First-principles data

crystal  space group  system  theory  static dielectric constant ε$_{0}$
InPSSe$_{3}$  P1  -  DFT-PBEsol  11.5
MgCdSn2O6  R3  -  DFT-r2SCAN  12.3
KRbPdO2  C2/m  -  DFT-r2SCAN  9.2
Li2CaMgBr4Cl2  P1  -2% uniaxial strain along [010]  DFT-r2SCAN  8.5